Simulation summary

According to optB86b-vdW on r2SCAN geometries, a W dopant on a Zr site in ZrSi2 in Cmcm, #63 (remark: not checked against measurements) has a solution energy of W relative to bulk W and bulk Zr of 2.80 eV.